{"formula": "TlAgCaF6", "sg": "P42nm", "xc": "r²SCAN", "calculated band gap [eV]": 1.24}
{"formula": "SrBe2AsP", "sg": "I4mm, #107", "xc": "HSE", "calculated band gap [eV]": 1.26}
{"formula": "LaPbH", "sg": "Cmcm, #63", "xc": "HSE", "calculated band gap [eV]": 0.00}
{"formula": "BaMn3Ti18O38", "sg": "P-1, #2", "xc": "HSE", "calculated band gap [eV]": 1.06}